We ran DFT-HSE06 on the orthorhombic barium mercury antimonide Ba2HgSb2(100) surface [Cmc21, orthorhombic] (7.3 Å thick film) and found that its calculated direct band gap is 1.089 eV.